Computed values

harmonic transition-state theory on RPBE//rev-vdW-DF2 gives the elementary step RhF6* + Si* ⟶ RhF5* + SiF* on Si-precovered Rh(111) at 9.9 Si per nm² (1.01 nm² cell) (remark: an adsorbed state may be short-lived; it may split as it lands; the surface itself rearranges; only an estimate, as no saddle converged; may be too fast, as any rise to the separated fragments isn't counted) a log10 of the forward rate constant in s⁻¹ at 200 °C, per site at unit coverages of 7.5, a log10 of the forward rate constant in s⁻¹ at 300 °C, per site at unit coverages of 8.4 and a log10 of the forward rate constant in s⁻¹ at 400 °C, per site at unit coverages of 9.0.

harmonic transition-state theory on optB88-vdW//rev-vdW-DF2 predicts that CH3CO* → CH3C* + O* on Ir(100) (remark: the same calculation in rev-vdW-DF2 missed its lab check on barriers) has a log10 of the forward rate constant in s⁻¹ at 200 °C of 7.7, a log10 of the forward rate constant in s⁻¹ at 300 °C of 8.7, a log10 of the forward rate constant in s⁻¹ at 400 °C of 9.4 and a log₁₀(k_−1/s⁻¹), reverse step, per site with θ = 1 for each reacting adsorbate, T = 300 °C of 6.8.

harmonic transition-state theory on optB88-vdW//rev-vdW-DF2 gives Ru(CO)5* → Ru(CO)4* + CO* on Ru(0001) with 3.8 CO/nm² preadsorbed (1.59 nm² cell) (remark: the same calculation in rev-vdW-DF2 missed its lab check on clean surfaces' barriers; a ligand is bound by another atom than usual; it may split as it lands; the saddle is mainly another motion than the bond's breaking; may be too fast, as any rise to the separated fragments isn't counted) a log10 of the forward rate constant in s⁻¹ at 200 °C of 13.0, a log10 of the forward rate constant in s⁻¹ at 300 °C of 13.1 and a log10 of the forward rate constant in s⁻¹ at 400 °C of 13.1.

harmonic transition-state theory on RPBE//rev-vdW-DF2 predicts that the surface step CH3OH* → CH3* + OH* on Mo (110) precovered by 2.3 (EtCp) per nm² (1.75 nm² cell) (remark: the reactant is unbound in this method, so this means little) has a log10 of the forward rate constant in s⁻¹ at 200 °C of -2.7, a log10 of the forward rate constant in s⁻¹ at 300 °C of -0.1 and a log10 of the forward rate constant in s⁻¹ at 400 °C of 1.8.